DFT results

When a Si atom (in Cl2HSi; bonded to H and 2 Cl, and to O of the surface) of reacted SiHCl3 (split into Cl2HSi (on O) and Cl (on Zn)) on fluorinated wurtzite ZnO(10-10), with 11.9 F per nm² (coverage 0.75 per nm²) is calculated with r2SCAN+rVV10 (remark: the surface is metastable, as it has a lower form; other products may be lower), the bond length d(Si-H) is 1.46 Å, the minimum bond distance r_min(Si–Cl) is 2.03 Å, the distance from Si to its farthest bonded Cl neighbor is 2.07 Å, the bond length between adsorbate Si and surface O is 1.63 Å and the z coordinate relative to the highest non-hydrogen atom of the slab without adsorbate is 0.1 Å.
We ran r2SCAN+rVV10 on a Si atom (bonded to H and 3 Cl) of intact adsorbed SiHCl3 on TiO2(101) (anatase, clean surface) (surface coverage 0.86 nm⁻²) (remark: at best metastable, as a reacted form is lower) and found that its bond length d(Si-H) is 1.46 Å, its minimum bond distance r_min(Si–Cl) is 2.02 Å, its distance from Si to its farthest bonded Cl neighbor is 2.05 Å and its z coordinate relative to the highest non-hydrogen atom of the slab without adsorbate is 2.5 Å.
When a surface Si atom (bonded to H and 2 Si; 0.1 Å above the adsorbate-free surface's top heavy atom) beside adsorbed atomic H on hydrogen-passivated Si(100)-2×1 surface with a single H on every dimer atom (surface coverage 0.85 nm⁻²) is calculated with r2SCAN+rVV10 (remark: a bond of the surface opens), the bond length d(Si-H) is 1.49 Å and the Si–Si bond length is 2.32 Å.